non-crystalline Al2O3 layer over a non-crystalline SiO2 underlayer, O atom (bonded to 2 Al at 1.74 to 1.75 Å with an angle of 107°; 3.7 Å from the defect's centre; 5.4 Å into the amorphous Al2O3 from the interface) at interstitial H (charge -1; 5.4 Å into the amorphous Al2O3 from the interface) in a stack / PBEsol ΔSCF on HSE06 geometries (remark: atoms' shifts narrowly missed their lab check; one small model of the interface; includes a wider rearrangement of the stack; atoms move off their sites) / O 1s BE shift (reference: mean peak position inside the amorphous Al2O3, defect absent) -1.24 eV / initial-state contribution to the O 1s core-level shift relative to the mean line position inside defect-free amorphous Al2O3 -0.98 eV / final-state contribution to the O 1s core-level shift relative to the mean line inside defect-free amorphous Al2O3 -0.26 eV
an isolated pair of neutral Ti and Fe atoms, lowest electronic state found, relative to the separate atoms / scalar-relativistic PBE0 (remark: not checked against measurements) / energy relative to the separated atoms at R = 0.2 Å 10642.8 eV / energy relative to the separated atoms at R = 0.25 Å 6526.7 eV / energy relative to the separated atoms at R = 0.3 Å 4174.9 eV / energy relative to the separated atoms at R = 0.35 Å 2799.1 eV / energy relative to the separated atoms at R = 0.4 Å 1965.4 eV / energy relative to the separated atoms at R = 0.45 Å 1433.3 eV
α-Al2O3 (R-3c), Cd on Al's site, net spin 1 μB at charge 0 and 0 μB at charge -1 / HISS (remark: such values missed their lab check) / classical (Franck-Condon) emission energy for radiative electron capture at charge 0 6.49 eV / vertical defect-to-conduction-band transition energy, initial charge -1 8.86 eV / vertical luminescence energy for valence-band hole capture, initial defect charge -1 0.59 eV / vertical excitation energy from the VBM to the defect level, initial charge state 0 2.96 eV
Si(001)-2×1 with adsorbed H on all spectator sites, band of the antisymmetric Ge-H stretch of GeH3 bonded to Ge (4 modes per cell) at the reacting site after the step Ge2H6(g) → GeH3* + GeH3* (at the two atoms of one dimer (bare Ge and bare Ge)), computational cell 2.4 nm² in area / r2SCAN+rVV10 (remark: not checked against measurements; this method's intensities are noisy on Si and Ge, and weak ones by twofold or more; the product may have lower forms) / out-of-plane IR intensity per cell 23 km/mol
low-density amorphous InGaZnO4 (5.53 g/cm³), Ga atom (bonded to 4 O; 2.57 Å from the defect) at an O vacancy holding one H (charge -1; as H on metal; the missing O was bonded to 1 In and 2 Ga; nearest metals Ga at 1.6 Å, In at 2.3 Å, Ga at 2.6 Å, Zn at 3.5 Å and Ga at 3.5 Å) / HSE06 on r2SCAN geometries (remark: such values missed their lab check; a learned potential made the glass; metals trap two of the electrons, and in HSE06 such forms are almost never as stable as charge +1; includes a lasting rearrangement of the glass; the sign means little, as η is near 1) / ⁷¹Ga quadrupolar coupling constant C_Q -18.1 MHz
one Sb atom on free-standing monolayer 1H-MoS2 with one Mo vacancy / r2SCAN+rVV10 (remark: this method missed its lab check) / E_ads at the most favorable site, referenced to the isolated atom, positive for binding 4.53 eV / saddle-point energy for permeation relative to the free atom -1.97 eV / lowest-energy-site energy with respect to bulk antimony -1.74 eV / energy change on moving one Sb atom from the bulk to the transition state for crossing the sheet 0.82 eV / ΔE at the most stable site, relative to an adatom on the defect-free sheet -4.25 eV / energy difference between the penetration transition state and an adatom on the pristine sheet, positive if the transition state is higher -1.69 eV
gas-phase dissociation GeMe3I → GeMe2I + CH3 / B2GP-PLYP-D3(BJ)//ωB97X-D3(BJ) (remark: not checked against measurements) / bond dissociation energy (BDE) at 0 K 3.29 eV
AuCu3 (Pm-3m), (111) antiphase boundary, 1/2[1-10] translation across the fault plane / RPBE on r2SCAN geometries (remark: the same calculation in r2SCAN missed its lab check) / fault energy per unit area 72.9 mJ/m²
hydrogenated a-SiCN containing 39 atom % H (Si36N22C28H54 supercell), reaction Si-H + H2O → Si-OH + H2 of one molecule with one Si-H bond, for cleavage of one typical Si–H bond of length 1.49 Å, Si center bound to 1 H, 1 N and 2 C, departing H bound to 1 Si / PBE0-D3(BJ) on r2SCAN+rVV10 geometries (remark: barely checked against measurements; the glass is a bond-switching model; probably about 0.2 eV too low, to judge by coupled cluster on molecules) / TS energy (relative to the isolated molecule and bare glass) 1.55 eV / activation energy relative to the molecule's lowest-energy state next to the bond 2.19 eV
HfCp(NMe2)3 adsorbed on a free monolayer of MoS2, associative (non-dissociative) adsorption at 0.72 nm⁻² / rev-vdW-DF2//r2SCAN+rVV10 (remark: not checked against measurements) / E_slab+ads − E_slab − E_ads,free -0.71 eV
amorphous Si3N4 network, reaction Si-N + HF → Si-F + H-N of one molecule with one Si-N bond, post-reaction structure, one 1.78 Å bond selected for a low transition state, 4 N on the attacked Si, 3 Si on the leaving N, angles to that bond at N of 116° and 125° / r2SCAN+rVV10 (remark: a learned potential made the glass; the attacked bond doesn't fully break) / internuclear distance r between the attacked silicon and the leaving nitrogen 2.08 angstrom / Si–F_mol distance at the attacked Si 1.73 angstrom / distance between the F of the molecule and the transferred H 1.94 angstrom / d(N_leaving–H_transferred) 1.03 angstrom
amorphous 2:3:1 indium-gallium-zinc oxide, O atom (bonded to 2 In and 1 Ga; 3.12 Å from the defect) at an O vacancy holding one H (charge -1; as H on metal; the missing O was bonded to 1 In and 2 Ga; nearest metals Ga at 1.8 Å, Ga at 1.8 Å, In at 2.1 Å, Ga at 3.6 Å and Ga at 3.6 Å) / LAK on r2SCAN geometries (remark: such values missed their lab check; a learned potential made the glass; it may ionize in a larger cell; metals trap two of the electrons, and in HSE06 such forms are almost never as stable as charge +1) / ¹⁷O quadrupolar coupling constant C_Q 5.28 MHz
defect-free O site near the all-amorphous interface of SiO2 on InGaZnO4, 0.8 Å into the amorphous InGaZnO4 from interface 1, total charge +1, reaction: O-H → H on another O, sought towards the channel's middle / r2SCAN + harmonic transition-state theory (remark: one path at one site in one model; may include a change elsewhere in the stack; only H's modes are counted, with one too many at the saddle; no tunnelling; not checked against measurements) / kf,H/kf,D at 125 °C 1.8 / kf,H/kf,D at 400 °C 1.3 / kinetic isotope effect on the reverse rate constant, kH/kD, at 125 °C 2.1 / kinetic isotope effect on the reverse rate constant, kH/kD, at 400 °C 1.5
silicon-doped tetragonal-phase HfO2 (P42/nmc), doping level 6.25% of cation sites, coherent with the (111) plane of the polar phase at -1% biaxial strain, in its own most stable orientation, one SQS supercell (Hf30Si2O64) / DFT-PBEsol (remark: the same calculation in r2SCAN+rVV10 missed its lab check; the tetragonal cell is distorted, and is tetragonal only on average; linear only in small fields; functionals disagree widely) / average low-frequency dielectric constant at constant strain 295.5 / clamped out-of-plane static dielectric constant, with the fourfold axis tilted about 55° from the normal 626.0 / smallest eigenvalue of the static εr tensor at zero strain change 21.1 / intermediate principal component of the static permittivity tensor (clamped) 37.8 / highest principal static relative permittivity at constant strain 827.5
gaseous OsBr, name: osmium monobromide / ωB97M-V//ωB97X-D3(BJ) / Os 6s contribution to the orbital from which the electron is removed in vertical ionisation 51 % / Os 5d contribution to the orbital from which the electron is removed in vertical ionisation 47 % / RMS radius of the orbital vacated by vertical ionization 1.5 angstrom
amorphous 1:2:1 indium-gallium-zinc oxide, Zn atom (bonded to 5 O; 2.74 Å from the defect) at interstitial H (charge +1; as a hydroxyl; nearest metals Ga at 2.5 Å, In at 2.7 Å, Zn at 2.7 Å, In at 2.9 Å and Ga at 2.9 Å) / DFT (r2SCAN) (remark: not checked against measurements; a learned potential made the glass; without the cell's charged background, about 0.2 eV higher per unit of positive charge; with the core hole its sign may differ) / Zn 1s BE shift (initial state only) vs. mean Zn BE of the defect-free film 0.08 eV / initial-state Zn 1s core-level binding energy shift relative to the same atom in the defect-free structure 0.07 eV